Computed values

Formula; Case; Theory; ⁹¹Zr quadrupole coupling constant C_Q [MHz]; Integrated spin magnetization in the atom's Voronoi volume [electrons]
monoclinic zirconia; (F(i) + H(i)) complex, charge +1, spin 1/2, about C1 symmetry, nucleus: Zr with 7 O at 2.05 to 2.28 Å, 4.29 Å from the atom with the most spin; r2SCAN on HSE06 geometries; -27.3; 0.006